r²SCAN+rVV10 predicts that CrF₆ in R-3, No. 148 (at a pressure of 2 GPa) (remark: without LO-TO splitting) has an ω_max(Γ) of 726 1/cm.
LDA predicts that KNa₂P in Fm-3m, No. 225 (remark: without LO-TO splitting) has an ω_max(Γ) of 175 1/cm.
GGA-PBEsol predicts that MgAg₂Al₂ in C2/m, No. 12 (+1.2% biaxial strain parallel to (001)) (remark: without LO-TO splitting) has an ω_max(Γ) of 327 1/cm.
GGA-PBEsol predicts that Pt₂Cu₂InSn in I4mm, No. 107 (remark: without LO-TO splitting) has an ω_max(Γ) of 211 1/cm.
LDA gives CsH₂I in Pmmn, No. 59 (remark: without LO-TO splitting) an ω_max(Γ) of 4271 1/cm.
HSE gives TlRbBi₂S₄ in C2, No. 5 (remark: without LO-TO splitting) an ω_max(Γ) of 304 1/cm.
As measured, NbC (Fm-3m) has a zone-centre TO phonon of 17 THz (zone-centre optical mode, TO and LO not distinguished). PET-MAD-S 1.6 (machine-learned potential) predicts that B1 NbC (remark: without LO-TO splitting) has an ω_max(Γ) of 417 1/cm.
PET-MAD-S 1.6 (machine-learned potential) predicts that GaSeS in Pmna, No. 53 (remark: without LO-TO splitting) has an ω_max(Γ) of 401 1/cm.